r2SCAN+rVV10 gives ThTlLiSe3 (Cmcm) a hull distance of 21 meV atom⁻¹, an atomization energy per atom of 4.55 eV/atom, a ρ_calc of 6.78 g cm⁻³ and an E_form (SOC) of -1.448 eV/atom.
r2SCAN meta-GGA predicts that Sn2Mg6Ba (P4/mmm) has a dip position in the reflection spectrum of 440 nm and a reflectance R(λ_dip) of 64 %.
r2SCAN meta-GGA gives Ba2PdIn3 (Cm) a second-order elastic constant C46 of 5.5 GPa.
r2SCAN meta-GGA predicts that AlIn3Ti12 (P4/mmm) has an electric field gradient (EFG) V_zz at aluminum nuclei of -0.20 ×10²¹ V/m², an asymmetry parameter of the electric field gradient at Al of 0.00, an absolute value of eQV_zz/h at the aluminum nucleus of 0.710 MHz and a frequency of the uppermost Al NQR line of 0.213 MHz.
r2SCAN meta-GGA predicts that VK2RbO4 (I-42m) has a mean Bader charge on rubidium atoms of 0.87 e, a mean Bader charge on potassium atoms of 0.85 e, a mean Bader charge on vanadium atoms of 2.22 e and a mean Bader charge on oxygen atoms of -1.20 e.
r2SCAN+rVV10 predicts that AgLaCaSe3 (P21/m) has an electric field gradient (EFG) V_zz at silver nuclei of 3.88 ×10²¹ V/m², an asymmetry parameter of the electric field gradient at Ag of 0.10, an electric field gradient (EFG) V_zz at calcium nuclei of -1.19 ×10²¹ V/m², an asymmetry parameter of the electric field gradient at Ca of 0.68, an absolute value of eQV_zz/h at the calcium nucleus of 1.17 MHz and a frequency of the uppermost Ca NQR line of 0.239 MHz.
r2SCAN meta-GGA predicts that Cu2LiF6 (P42/mnm) has a formation energy per atom of -2.1 eV/atom.
r2SCAN+rVV10 gives UOAt (P4/nmm) an electric field gradient (EFG) V_zz at oxygen nuclei of 0.34 ×10²¹ V/m², an asymmetry parameter of the electric field gradient at O of 0.39, an absolute value of eQV_zz/h at the oxygen nucleus of 0.208 MHz, a frequency of the uppermost O NQR line of 0.061 MHz, an electric field gradient (EFG) V_zz at astatine nuclei of -5.33 ×10²¹ V/m² and an asymmetry parameter of the electric field gradient at At of 0.34.
r2SCAN meta-GGA gives Ga4Cu5Ca2 (Fmmm) a reflectance at 450 nm of 53 %, a reflectance at 550 nm of 61 %, a reflectance at 633 nm of 62 % and a reflectance at 650 nm of 63 %.
r2SCAN+rVV10 predicts that Cd2As3I (C2/c) has an electric field gradient (EFG) V_zz at cadmium nuclei of -13.9 ×10²¹ V/m², an asymmetry parameter of the electric field gradient at Cd of 0.70, an electric field gradient (EFG) V_zz at iodine nuclei of -20.7 ×10²¹ V/m², an asymmetry parameter of the electric field gradient at I of 0.12, an absolute value of eQV_zz/h at the iodine nucleus of 345 MHz and a frequency of the uppermost I NQR line of 103 MHz.
r2SCAN+U predicts that WScMnO6 (P42nm) has an absolute value of eQV_zz/h at the scandium nucleus of 7.61 MHz, a frequency of the uppermost Sc NQR line of 1.63 MHz, an electric field gradient (EFG) V_zz at tungsten nuclei of -23.5 ×10²¹ V/m² and an asymmetry parameter of the electric field gradient at W of 0.67.
r2SCAN meta-GGA gives Heusler InCu2Y (remark: metallic, and in good metals electrons carry most of the heat) an electronic thermal conductivity κ_e at 300 K estimated using the Wiedemann-Franz law of 43 W/(m K), a B/G of 2.24, a speed of longitudinal sound waves of 4.43 km s⁻¹, a shear-wave speed c_s of 2.35 km s⁻¹, a mean acoustic wave velocity of 2.62 km s⁻¹, a Debye temperature T_D of 298 K and a minimum lattice thermal conductivity of 0.74 W/(m K).
r2SCAN meta-GGA gives In7Ni5Ca (Imm2) a NN Ni–In separation of 2.60 Å and a NN Ca–In separation of 2.98 Å.
r2SCAN meta-GGA predicts that Rh3Ti2Hf (P4/mmm) has an unscreened Drude plasma energy of 3.86 eV, a smallest principal Drude plasma energy ħω_p of 2.75 eV, a lowest bulk plasmon energy of 11.06 eV, a solar absorptance α_s (opaque) of 43 %, a luminous transmittance of a 10 nm thick film of 25 % and a width of the hyperbolic region of 0.00 eV.
r2SCAN meta-GGA predicts that Tb3Sm5N8 (R-3m) has a cell volume per atom of 16 Å3/atom.
r2SCAN meta-GGA gives KNa2NpF6 (R3) a μ_0M of 0.29 T.
r2SCAN meta-GGA predicts that Nb2Ta (Cmmm) has an ε_2 at 0.5 eV excluding the intraband (Drude) term of 41, an ε_2 at 0.75 eV excluding the intraband (Drude) term of 13, an ε_2 at 1 eV excluding the intraband (Drude) term of 9.8, an ε_2 at 1.25 eV excluding the intraband (Drude) term of 10, an ε_2 at 1.5 eV excluding the intraband (Drude) term of 11 and an ε_2 at 2 eV excluding the intraband (Drude) term of 12.
r2SCAN meta-GGA gives HfAgZn11 (C2/m) a calculated band gap in the presence of spin-orbit coupling of 0.00 eV.
r2SCAN meta-GGA gives Pt3NiMn (Cmcm) an average Bader volume of Mn of 9.5 Å3, an average Bader volume of Ni of 10.4 Å3 and an average Bader volume of Pt of 16.9 Å3.
r2SCAN meta-GGA gives VGdB4 (Pbam) an electronic DOS at the Fermi energy of 0.21 per eV per atom.
r2SCAN meta-GGA predicts that ZrYSbO6 (P-31c) has an average Bader volume of Y of 13.0 Å3, an average Bader volume of Zr of 10.1 Å3, an average Bader volume of Sb of 8.9 Å3 and an average Bader volume of O of 14.6 Å3.
r2SCAN+U+rVV10 shifted to the HSE06 gap gives Mn2PbSrCl8 (I-4m2) a long-wavelength index of refraction of 1.78, an electronic dielectric constant of 3.16, a refractive index at 589 nm of 1.82, a birefringence in the long-wavelength limit of 0.030, a refractive-index anisotropy at 589 nm of 0.031 and a V-number of 28.
r2SCAN meta-GGA predicts that RhGd2LiO6 (P21/c) has an electric field gradient (EFG) V_zz at lithium nuclei of -0.12 ×10²¹ V/m², an asymmetry parameter of the electric field gradient at Li of 0.91, an absolute value of eQV_zz/h at the lithium nucleus of 0.112 MHz, a frequency of the uppermost Li NQR line of 0.063 MHz, an electric field gradient (EFG) V_zz at gadolinium nuclei of -13.1 ×10²¹ V/m² and an asymmetry parameter of the electric field gradient at Gd of 0.40.
r2SCAN meta-GGA predicts that Sn4RhFe (I422) has a formation energy per atom of -0.1 eV/atom.